Simulation summary

[MACE-MPA-0 (machine-learned potential)] La2H2Te2SeS (space group Pm) (remark: doubtful: the cell and its end members may not have kept one structure): energy of mixing from LaHTeSe and LaHTeS in the Pm structure = 15.86 meV/atom